Simulation summary

With r2SCAN meta-GGA, we obtain for CuFeSe2 (copper iron selenide) (Pna2_1, #33) a maximum local magnetic moment of 3.42 μB, a μ_0M of 0.00 T and an energy change from FM to the most stable non-FM ordering of -367.9 meV per magnetic atom.

With r2SCAN meta-GGA, we obtain for Rb2AgF4 (Cmce) a maximum local magnetic moment of 0.57 μB, a μ_0M of 0.09 T and an energy change from FM to the most stable non-FM ordering of 1 meV per magnetic atom.

With r2SCAN+U, we obtain for Fe1 Ge1 O5 Sr2 (Cc, #9) a maximum local magnetic moment of 3.24 μB, a μ_0M of 0.00 T and an energy change from FM to the most stable non-FM ordering of -14 meV per magnetic atom.

Calculations on Eu1 Ir1 Sn2 (Cmcm, #63) with r2SCAN meta-GGA yield a maximum local magnetic moment of 6.77 μB, a μ_0M of 0.00 T, an absolute spin polarisation at the Fermi level of 0.0 % and an energy change from FM to the most stable non-FM ordering of -1 meV per magnetic atom.